Calculated properties

compound & space group & case & method & remark & result \\
\hline
rhombohedral Ni1 Si4 Ti1 & No. 166 & - & r2SCAN meta-GGA & - & c$_{33}$ 306.9 GPa; c$_{44}$ 105.2 GPa; VRH Poisson's ratio 0.248; polycrystalline P-wave velocity 7.833 km s⁻¹; polycrystalline shear wave velocity 4.535 km s⁻¹; Debye temperature Θ$_{D}$ from the average sound velocity 613.1 K \\
SrPtO3 & Cmcm & - & GAM & - & formation enthalpy -1.20 eV per atom \\
trigonal C5 Si3 Ti2 & No. 156 & - & r2SCAN meta-GGA & - & calculated minimum direct energy gap 1.472 eV \\
rhombohedral ordered Ga$_{0.25}$Al$_{0.75}$N & No. 166 & -1% biaxial strain in the (0001) plane & TM & - & E(ε) − E(0) 3.884 meV per atom; direction-averaged in-plane stress σ$_{ip}$ (positive for tension) -7.012 GPa \\
BaAu2BP & I4mm & - & HISS & - & mean density of states in a window of roughly ±0.2 eV centred on E$_{F}$ 0.268 states/eV per atom \\
tetragonal Cs1 O4 Rb2 V1 & No. 121 & at 2.5 GPa & r²SCAN+D3(BJ)-ATM & - & wavenumber of the lowest-lying optical phonon at the Brillouin zone centre (negative if imaginary) 39.83 1/cm; ε$_{∞}$ (isotropic average) 2.893; polarization-averaged long-wavelength refractive index 1.701; linear birefringence (e-ray index minus o-ray index) 0.003 \\
pyrite-type SiN$_{2}$ & - & -1.2% biaxial strain in the (001) plane & MACE-MPA-0 (machine-learned potential) & - & volume per atom 7.3 Å³/atom \\
cubic Co4 Ni1 Ta1 & No. 216 & - & r2SCAN meta-GGA & - & mean density of states in a window of roughly ±0.4 eV centred on E$_{F}$ 1.077 states/eV per atom; spin polarization around the Fermi energy -59.43 %; highest Γ-point phonon frequency of the simulation cell 393.5 1/cm; largest single-site spin moment (m$_{max}$) 1.746 μB \\
tetragonal Al2 Ba1 S4 & No. 97 & - & MACE-MPA-0+D3(BJ) (machine-learned potential) & - & wavenumber of the lowest-lying optical phonon at the Brillouin zone centre (negative if imaginary) 34.77 1/cm \\
triclinic Al2 Cd2 Te6 Zn1 & No. 1 & - & PET-MAD-S 1.6 (machine-learned potential) & without LO-TO splitting & ω$_{max}$(Γ) 307 1/cm \\
monoclinic Al2 Se5 & No. 12 & - & DFT-LDA & - & volume per atom 23.6 Å³/atom \\
orthorhombic Au1 Pd1 Rh1 Zr1 & No. 47 & - & r²SCAN+SOC & - & formation enthalpy -0.78 eV per atom \\
trigonal As1 I1 Se1 & No. 156 & - & PBEsol+D3+SOC & - & hole effective mass (harmonic mean over directions) 0.645 m₀ \\
tetragonal Co4 Ni1 Pd1 Y6 & No. 139 & -2.4% uniaxial strain along [100] & r²SCAN+rVV10 & - & net magnetization 0.19 μB/atom \\
CdAl4P4Te & R3m & -1% uniaxial strain along [11-20] & DFT-LDA & - & E(ε) − E(0) 0.754 meV per atom; uniaxial normal stress (compression negative) -1.051 GPa \\
monoclinic Au2 Bi1 Ge2 Sb1 & No. 6 & -1% uniaxial strain along [001] & r2SCAN meta-GGA & - & mean density of states in a window of roughly ±0.2 eV centred on E$_{F}$ 0.423 states/eV per atom \\
rhombohedral Pb4 Se2 Sn1 Te3 & No. 160 & -4.5% biaxial strain in the (0001) plane, other dimensions held & TM & - & calculated electronic band gap 0.00 eV \\
AtCl3 & Cmc21 & - & PET-MAD-S 1.6+D3(BJ) (machine-learned potential) & doubtful: it relaxed to a cell whose proportions differ from the given one's by over 8%; without LO-TO splitting & ω$_{max}$(Γ) 304 1/cm \\
rhombohedral Na2 O6 Se1 Si1 & No. 146 & - & DFT (PBEsol) & - & effective mass of electrons 0.63 m₀ \\
rhombohedral Mg4 Ni1 Rh3 & No. 166 & - & r2SCAN meta-GGA & - & phonon contribution to the basal-plane electrical resistivity at 300 K 5.140 μΩ-cm; e-ph resistivity at 300 K (I ∥ c) 5.121 μΩ-cm; e-ph coupling constant 0.155; mean free path of electrons at 300 K 18.80 nm \\
orthorhombic Au1 Pd2 & No. 71 & - & r2SCAN meta-GGA & - & volume per atom 15.8 Å³/atom \\
tetragonal La4 O4 Pb1 Sn3 & No. 107 & - & DFT (PBEsol) & - & volume per atom 22.9 Å³/atom \\
cubic Ga1 Pt7 & No. 225 & on the lattice of Rh7Ga & r2SCAN meta-GGA & - & intrinsic resistivity at 300 K 12.9 μΩ-cm \\
monoclinic Cl1 Te1 Tl3 & No. 12 & - & r²SCAN+rVV10 & - & effective mass of electrons 0.49 m₀ \\
hexagonal Pt1 Sn1 & No. 194 & on the lattice of TiSn & PET-OMat-S (machine-learned potential) & without LO-TO splitting & ω$_{max}$(Γ) 147 1/cm \\
hexagonal Cr3 Ta4 & No. 191 & +3.6% uniaxial strain along [0001], other dimensions held & HISS+SOC & - & mean density of states in a window of roughly ±0.2 eV centred on E$_{F}$ 0.564 states/eV per atom; E(ε) − E(0) 23.21 meV per atom; uniaxial normal stress (compression negative) 13.27 GPa \\
KLi2Sb & Pmmn & - & PET-OMAD-S+D3(BJ) (machine-learned potential) & doubtful & average lattice thermal conductivity at 300 K 2.197 W/mK; average κ$_{L}$ at 300 K (isotopically pure) 2.215 W/mK \\
trigonal ordered Zn$_{0.75}$Cd$_{0.25}$At$_{2}$ & No. 164 & - & PET-MAD-S 1.6+D3(BJ) (machine-learned potential) & - & c$_{44}$ 7.40 GPa; highest Γ-point phonon frequency of the simulation cell 148.1 1/cm; formation energy referenced to the P$\bar{3}$m1 phases of CdAt$_{2}$ and ZnAt$_{2}$ 5.320 meV per atom; VRH Poisson's ratio 0.304 \\
orthorhombic Au2 Ba1 Sn1 Te4 & No. 23 & - & r2SCAN meta-GGA & without LO-TO splitting & ω$_{max}$(Γ) 184 1/cm \\
trigonal Al1 B1 P2 & No. 156 & +1.5% uniaxial strain along [1-100] & r2SCAN meta-GGA & - & calculated electronic band gap 0.70 eV \\
rhombohedral Bi1 Ga3 S2 Te4 & No. 160 & - & rVV10 & - & volume per atom 27.2 Å³/atom \\
MgY2ScP & P4/mmm & - & HISS & - & mean density of states in a window of roughly ±0.2 eV centred on E$_{F}$ 0.667 states/eV per atom; G$_{H}$ 44.67 GPa; VRH-averaged elastic modulus E 108.3 GPa; c$_{11}$ 152.3 GPa; c$_{12}$ 12.57 GPa; c$_{13}$ 21.82 GPa \\